Computed values

Calculations on CoMnLaP2 (I-4m2, tetragonal) with r2SCAN with spin–orbit coupling yield an orbital moment per Mn atom (M ∥ c) of 0.007 μ_B, an orbital moment per Co atom (M ∥ c) of 0.074 μ_B and a Mn orbital magnetic moment (spin quantization axis along [1 −1 0]) of 0.022 μ_B.
Calculations on Cu2MnTi3Se8 (R-3m) with r2SCAN with spin–orbit coupling yield an orbital moment per Mn atom (M ∥ c) of 0.016 μ_B and a local orbital moment on Mn for spin quantisation along the a axis of 0.017 μ_B.
With r2SCAN with spin–orbit coupling, we obtain for Sc8CoNi2 (C2/m) a Co orbital moment for magnetization along the b axis of 0.044 μ_B, a Ni orbital moment for magnetization along the b axis of 0.002 μ_B, a m_orb(Co) for M ∥ [−0.35 0 1] of 0.041 μ_B and a m_orb(Ni) for M ∥ [−0.35 0 1] of 0.000 μ_B.
With r2SCAN with spin–orbit coupling, we obtain for MnCr14V (Cmmm, orthorhombic) an orbital moment per Mn atom (M ∥ c) of 0.008 μ_B and a local orbital moment on Mn for spin quantisation along the a axis of 0.008 μ_B.